1. tetragonal HfO₄Sn (space group P-4m2): DFT (PBEsol) reciprocal of the direction-averaged inverse hole effective mass 1.744 m_0
2. hexagonal titanium aluminide (TiAl) (space group P-6m2): DFT (PBE) lattice constant a 2.882 Å, lattice parameter c 4.644 Å, ρ 3.720 g/cc, mean nearest-neighbour distance 2.857 Å, shortest interatomic distance involving Al 2.857 Å; vs lab value: TiAl (P4/mmm): density = 3.9 g/cm³